CCSD(T)//ωB97X-D3(BJ) run on gas-phase dissociative ionization e⁻ + TeEtCl → TeCl⁺ + C2H5 + 2 e⁻ (remark: not checked against measurements) finished: thermodynamic threshold (T = 0 K) = 11.03 eV
HSE06-D3(BJ)//r2SCAN+rVV10 run on amorphous SiO2 with 4.1 OH per nm², reaction [C11H19O2]* + HfCl4 → Cl* + [C11H19O2]HfCl3 at a full inhibitor layer of 2,2,6,6-tetramethyl-3,5-heptanedione (enol) (bound by Hthd + OH* → C11H19O2* + H2O; 1.4 per nm²), 1.45 nm² cell (remark: not checked against measurements; an unconfirmed saddle; one patch of a glass that a learned potential made; the reference layer relaxed to a lower form; the slab has a lower form) finished: ΔE‡ relative to the separated reactants = 1.25 eV, ETS − EIS, with the adsorbed state as initial state (IS) = 2.33 eV
TASK run on near-interfacial H_i defect in an a-HfO2/a-InGaZn4O7 stack, depth of 3.9 Å in amorphous InGaZn4O7 from interface 2, 1 O neighbor(s) in charge state +1, 2 Zn neighbor(s) in charge state -1 (remark: one site in one model; one charge is only metastable; the glass itself may hold the carrier; the same calculation in HSE06 missed its lab check) finished: +1/-1 CTL referenced to the VBM of amorphous InGaZn4O7 = 2.73 eV
DFT (r2SCAN) run on amorphous InGaZnO4, O atom (bonded to 2 In and 2 Zn; 3.68 Å from the defect) at an O vacancy holding one H (charge +1; as H on metal; the missing O was bonded to 3 In and 1 Zn; nearest metals Zn at 1.8 Å, In at 2.2 Å, In at 2.3 Å, In at 2.5 Å and Zn at 3.0 Å) (remark: such values missed their lab check; a learned potential made the glass) finished: C_Q (e²qQ/h) of ¹⁷O = -2.98 MHz, electric-field-gradient (EFG) asymmetry η = 0.76
r2SCAN+rVV10 run on a single W adatom on one layer of pseudomorphic W on Ru(0001) (remark: not checked against measurements; the added element's arrangement is assumed) finished: activation energy for adatom hopping along the easiest direction = 0.249 eV
transition-state theory on PBE0-D3(BJ) on r2SCAN+rVV10 geometries run on porous organosilicate glass (SiCOH) with a CH3:Si ratio of 2:3 (Si27C18O45H54 model), one Ne atom (remark: not checked against measurements; the glass is a bond-switching model; may be far too high, as there is hardly a barrier; uncertain by an order of magnitude or more; a real film may be far more permeable; in some cells what the saddle joins is unconfirmed, or a lower path may be missing, or the top is approximate, as no saddle converged) finished: base-10 logarithm of the dilute-gas permeability P in mol/(m s Pa) at 25 °C, median across 5 cells = -11.6, base-10 logarithm of the dilute-gas permeability P in mol/(m s Pa) at 200 °C, median across 5 cells = -11.8, base-10 logarithm of the dilute-gas permeability P in mol/(m s Pa) at 400 °C, median across 5 cells = -11.9
hybrid DFT (HSE06) run on O interstitial in amorphous In-Ga-Zn-O (In:Ga:Zn = 3:1:1), at a site where it rests at charge 0 as a peroxide ion, with O bonded to Zn at 2.00 Å, In at 2.19 Å, In at 2.21 Å, and O bonded to In at 2.33 Å, In at 2.42 Å, Zn at 2.50 Å, In at 2.55 Å (remark: a learned potential made the glass; not checked against measurements, and a related check on crystals missed; one site in one model) finished: (0/2-) CTL above the VBM = 1.40 eV
r2SCAN+rVV10 run on a-Al2SiO5, one triplet O2 molecule, bottleneck of one supercell, Al3Si4O7 ring, centered 1.56 Å from the nearest atom of the pristine host, shortest guest–host distance 2.28 Å for O···O (remark: not checked against measurements; a learned potential made the glass; bonds of the glass change; the search can miss sites where the gas takes an electron or reacts) finished: permeation energy barrier ΔE_perm (top of the easiest pathway through the glass, with the free gas as zero) = 2.46 eV, ZPE correction to the activation energy of permeation = 0.06 eV
r2SCAN+rVV10 run on SiH4 adsorbate on a clean IrO2(110) substrate, adsorbed as the whole molecule, 0.83 per square nanometre (remark: the thin slab distorts; at best metastable, as a reacted form is lower in r2SCAN+rVV10) finished: net charge of the adsorbed species by Bader partitioning = 0.36 e, work function shift upon adsorption = -0.30 eV
r2SCAN + T-matrix and Boltzmann transport run on zincite (ZnO), sodium atom occupying a zinc lattice site, net charge -1 per defect, number density 1 x 10^20/cm^3, scattering by free charge carriers excluded (remark: this method missed its lab check on dopants that give free carriers) finished: mean phonon-defect scattering rate at 1.5 THz (mass perturbation only) = 0.34 ns⁻¹, mean phonon-defect scattering rate at 2 THz (mass perturbation only) = 1.0 ns⁻¹, mean phonon-defect scattering rate at 3 THz (mass perturbation only) = 9.2 ns⁻¹, mean phonon-defect scattering rate at 4 THz (mass perturbation only) = 25 ns⁻¹
DFT (r2SCAN) run on amorphous In-Ga-Zn oxide (In:Ga:Zn = 1:3:2), Ga atom (neighbours O at 1.86, 1.87, 1.92 and 1.96 Å; nearest metal Ga at 2.87 Å; 2.26 Å from the defect) at an O vacancy (charge +2; the missing O was bonded to 1 In and 2 Ga; nearest metals Ga at 2.3 Å, In at 2.3 Å, Ga at 2.8 Å, Ga at 3.2 Å and Ga at 3.2 Å) (remark: such values missed their lab check; a learned potential made the glass) finished: C_Q (e²qQ/h) of ⁷¹Ga = 56.8 MHz, electric-field-gradient (EFG) asymmetry η = 0.08
rev-vdW-DF2 run on decomposition of surface-bound Rh(cyclo-CCHCHCHCH) to adsorbed Rh and adsorbed cyclo-CCHCHCHCH on rhodium (211) (remark: this method puts whole depositions too far uphill) finished: ΔrE for separately adsorbed species = 0.07 eV